Simulation summary

| crystal | space group | system | method | remark | result |
|---|---|---|---|---|---|
| HfO2 | Pca21 | Sr on Hf's site next to Ta on Hf's site, charge -2, spin 1/2, about C1 symmetry, nucleus: Hf with 7 O at 1.95 to 2.28 Å, 3.96 Å from the atom with the most spin | PBEsol on HSE06 geometries | hardly checked against measurements for such a metal; the electron may be partly the host's own; the isotropic part lacks core polarization | Hf-177 isotropic HFCC 7.91 MHz; ¹⁷⁷Hf anisotropic hyperfine parameter b (A∥ = a + 2b) 0.56 MHz |
| adsorbate-free θ-phase TaN(0001) with Ta as the top layer | - | ordered monolayer of the thiol C12H26S (R-SH → RS* + ½ H2, R = dodecyl) | BEEF-vdW on rev-vdW-DF2 geometries | not checked against measurements; the uncoated surface has a lower, rebuilt form; a small difference, which magnifies errors | differential reaction energy per molecule from 3.84 to 4.48 molecules/nm² (negative = favorable) -3.0 eV; differential reaction energy per molecule from 4.48 to 5.38 molecules/nm² (negative = favorable) -1.3 eV |